DFT results

With HSE06 ΔSCF on r2SCAN geometries, we obtain for an O atom (neighbours Ga at 1.86 Å (which has 4 O), Ga at 1.94 Å (4 O), In at 2.06 Å (5 O); 2.79 Å from the defect) at interstitial H (charge -1; as H on metal; nearest metals Ga at 1.6 Å, Zn at 1.7 Å, Ga at 3.1 Å, Ga at 3.1 Å and Ga at 3.1 Å) in low-density amorphous InGaZnO₄ (5.53 g/cm³) (remark: not checked against measurements; a learned potential made the glass; usually not the lowest form at this charge; without the cell's charged background, about 0.2 eV higher per unit of positive charge) a core-level O 1s binding-energy shift (relative to its element's mean in the defect-free film) of -0.18 eV.
Calculations on Zr on Si's site in alpha-quartz SiO2 (space group P3221) (charge 0, atom: O with 2 Si at 1.62 to 1.63 Å, 3.4 Å from the defect) with HSE06 ΔSCF on r2SCAN geometries (remark: such values missed their lab check) yield a core-level O 1s binding-energy shift (relative to the perfect crystal) of 0.11 eV.